We ran DFT-r2SCAN on SnTiS2 in P6_3/mmc, hexagonal and found that its electronic density of states N(EF) with SO coupling is 0.32 per eV per atom.

When Y3Mg3Rh2Ir in P-62m is calculated with DFT-r2SCAN, the electronic density of states N(EF) with SO coupling is 0.51 per eV per atom and the spin-orbit-corrected cohesive energy E_coh is 4.47 eV per atom.

We ran DFT-r2SCAN on CaNiIr2Al4 in R-3m and found that its electronic density of states N(EF) with SO coupling is 0.42 per eV per atom and its spin-orbit-corrected cohesive energy E_coh is 4.96 eV per atom.

When Au2Pd5Y in Pbam, orthorhombic is calculated with DFT-r2SCAN, the electronic density of states N(EF) with SO coupling is 0.29 per eV per atom.

When Ti4SnC2Bi in P-6m2, hexagonal is calculated with DFT-r2SCAN, the electronic density of states N(EF) with SO coupling is 0.59 per eV per atom.

When NiScPa2S5 in Cmc21 is calculated with DFT-r2SCAN, the electronic density of states N(EF) with SO coupling is 0.61 per eV per atom.

We ran DFT-r2SCAN on Pd4PtAg in Fddd and found that its electronic density of states N(EF) with SO coupling is 1.21 per eV per atom.

When Zr2Ni3Ir3 in Pmmm is calculated with DFT-r2SCAN, the electronic density of states N(EF) with SO coupling is 0.52 per eV per atom and the spin-orbit-corrected cohesive energy E_coh is 6.11 eV per atom.

We ran DFT-r2SCAN on Mg2AmH6 in P4/mmm, tetragonal and found that its electronic density of states N(EF) with SO coupling is 0.04 per eV per atom.

When Sr5Zn2Sn5 in C2/m is calculated with DFT-r2SCAN, the electronic density of states N(EF) with SO coupling is 0.36 per eV per atom.

When GaPt9Y2 in P4/mmm, tetragonal is calculated with DFT-r2SCAN, the electronic density of states N(EF) with SO coupling is 0.74 per eV per atom.

We ran r2SCAN+rVV10 on Ba2YGeTe5 in Cmc21 and found that its electronic density of states N(EF) with SO coupling is 0.07 per eV per atom.

When Sn4Cu2NbHf in P4mm, tetragonal is calculated with DFT-r2SCAN, the electronic density of states N(EF) with SO coupling is 0.23 per eV per atom.

We ran DFT-r2SCAN on BiTi4Hf in C2/m, monoclinic and found that its electronic density of states N(EF) with SO coupling is 0.65 per eV per atom.

We ran DFT-r2SCAN on Ba6Sr8Ir in R-3 and found that its electronic density of states N(EF) with SO coupling is 0.99 per eV per atom.

We ran DFT-r2SCAN on Zn3AuZr in P2_1/m, monoclinic and found that its electronic density of states N(EF) with SO coupling is 0.32 per eV per atom.